First-principles data

ordered NiGe0.25Si0.75 in P2_1/m, #11, single arsenic impurity atom by r²SCAN (remark: it replaces Ge) -> solution energy E_sol at solute saturation 0.31 eV, change in volume on solute incorporation 0.8 Å³ per solute atom
orthorhombic Fe7C3 in Pnma, #62, single copper impurity atom by r²SCAN (remark: it replaces Fe) -> solution energy E_sol at solute saturation 0.79 eV, change in volume on solute incorporation 0.5 Å³ per solute atom
Nb4AlC3 MAX phase, single antimony impurity atom by r²SCAN (remark: it replaces Al) -> solution energy E_sol at solute saturation 0.62 eV, change in volume on solute incorporation 3.8 Å³ per solute atom
ScSbSe in P4/nmm, #129, single magnesium impurity atom by r²SCAN (remark: it replaces Sc) -> solution energy E_sol at solute saturation 0.10 eV, change in volume on solute incorporation 2.1 Å³ per solute atom